| crystal | symmetry | case | theory | result |
|---|---|---|---|---|
| Al2GaPAs2 | P3m1 | at 4 GPa | PBEsol+D3(BJ) | volume per atom 20.8 Å³ per atom |
| Ga2CO | P-4m2 | - | PET-OMat-S (machine-learned potential) | isotropic shear modulus μ (Hill approximation) 83.12 GPa; polycrystalline Young's modulus (Hill) 206.1 GPa; C11 299.3 GPa; C12 40.41 GPa; C13 96.35 GPa; C33 153.2 GPa |
| PbGe3Si | Imm2 | -3% uniaxial strain along [010] | DFT (PBEsol) | mean density of states in a window of roughly ±0.2 eV centred on EF 0.133 states/eV per atom; energy relative to the unstrained structure 4.826 meV per atom; σ (uniaxial, tension positive) -2.006 GPa |
| V4Ba5O15 | P-3m1 | - | N12-SX | theoretical minimum direct band gap 2.656 eV |
| Ir2ZnGa | P4/mmm | on the lattice of Ir2ZnAl | r2SCAN-L | mean density of states in a window of roughly ±0.2 eV centred on EF 0.213 states/eV per atom; mean Fermi speed 10.09 10⁵ m/s |
| defect chalcopyrite Al2CdTe4 | I-4 | - | WC | theoretical minimum direct band gap 1.619 eV |
| Cr2TiSiC4 | P3m1 | - | MACE-MPA-0 (machine-learned potential) | volume per atom 10.8 Å³ per atom |
| ordered In0.25Al0.75Sb0.25As0.75 | P3m1 | - | DFT-LDA | electron effective mass 0.08 m₀ |
| GaHf2O | R3m | lattice fixed to that of Ti2GaO | vdW-DF3-opt1 | theoretical energy band gap 0.00 eV |
| GaNi2Ca | R-3m | - | rSCAN | formation enthalpy -0.38 eV/atom |
| PdNb3 | Pm-3n | - | DFT-LDA | compression modulus 214 GPa |
| ZnCuSr2O4 | P4/mmm | -1% equibiaxial strain in (001) | optB88-vdW | theoretical energy band gap 0.00 eV |